First-principles data

GeO<sub>4</sub>Ti (P2<sub>1</sub>/c), germanium interstitial (Ge<sub>i</sub>)
functional: r2SCAN with HSE06 band edges
remark: further charges may be stable
number of unpaired spins in charge state +4: 0.00
number of unpaired spins in charge state +3: 1
number of unpaired spins in charge state +2: 0.00

MgPSeS₂ (#12), chlorine-on-sulfur substitution, in the growth that favours it most
functional: r2SCAN+rVV10 with HSE06 band edges
formation energy at the VBM for charge state +1: 0.07 eV
formation energy at the VBM for charge state 0: 1.52 eV
formation energy at the VBM for charge state -1: 3.34 eV

rutile tin dioxide, copper interstitial (Cu<sub>i</sub>)
functional: r2SCAN with HSE06 band edges
number of unpaired spins in charge state +2: 1
number of unpaired spins in charge state +1: 0.00

barium diselenide (BaSe<sub>2</sub>) (C2/c), barium monovacancy (VBa)
functional: hybrid DFT (HSE06)
remark: further charges may be stable
transition level ε(2+/+) measured from the VBM: 0.24 eV
transition level ε(2+/+) measured down from the CBM: 1.40 eV
transition level ε(+/-) measured from the VBM: 0.62 eV
transition level ε(+/-) measured down from the CBM: 1.02 eV
transition level ε(-/2-) measured from the VBM: 0.81 eV
transition level ε(-/2-) measured down from the CBM: 0.83 eV

sulvanite Cu<sub>3</sub>NbTe<sub>4</sub>, hydrogen interstitial (H<sub>i</sub>)
functional: r2SCAN+rVV10 with HSE06 band edges
number of unpaired spins in charge state +1: 0.00
number of unpaired spins in charge state 0: 1
number of unpaired spins in charge state -1: 0.00

InS<sub>2</sub>Y<sub>4</sub>(130) slab (Cmcm), top layer In, then Y
functional: r2SCAN+rVV10
scalar surface stress ½ Tr f (positive if tensile): 1.1 N/m

orthorhombic calcium zirconate (Pnma), oxygen monovacancy (VO), site 4c at 0.46 0.25 0.61
functional: DD-RSH-CAM
remark: further charges may be stable
no-phonon line energy for hole trapping by the defect in charge state +1: 4.54 eV
lattice relaxation energy for hole capture by the +1 charge state: 1.11 eV
mean phonon energy ħω for hole capture at q = +1: 58 meV
Huang–Rhys factor S (lower bound, hole capture, q = +1): 19.0
classical barrier for nonradiative hole capture in charge state +1: 2.66 eV
PL peak position for radiative hole capture by the +1 charge state: 3.43 eV

hexagonal NaS₇SiSm₃ (P6₃, no. 173), (101̄0) face, outermost layer half a plane of Na, subsurface S, from the bulk band edges
functional: hybrid DFT (HSE06)
remark: 4f levels left out
E<sub>vac</sub> − E<sub>CBM</sub>: 1.65 eV

Na<sub>6</sub>(PO<sub>4</sub>)<sub>2</sub>·H<sub>2</sub>O(101) slab (C2/c), top layer NaO, then Na
functional: DFT (r2SCAN)
surface formation energy: 0.49 J/m^2

BaSb2B2O7 (R32), Co on Sb's site
functional: hybrid DFT (HSE06)
transition level ε(0/-) measured from the VBM: 1.81 eV
transition level ε(0/-) measured down from the CBM: 1.77 eV

spinel MgS<sub>4</sub>Y<sub>2</sub> (Fd-3m), chlorine substituting for sulfur (ClS)
functional: hybrid DFT (HSE06)
remark: further charges may be stable
transition level ε(+/0) measured from the VBM: 2.74 eV
transition level ε(+/0) measured down from the CBM: 0.04 eV

CoPd<sub>2</sub>Se<sub>2</sub>(101) slab (Ibam), top layer Pd, then Se
functional: DFT (r2SCAN)
scalar surface stress ½ Tr f (positive if tensile): 0.9 N/m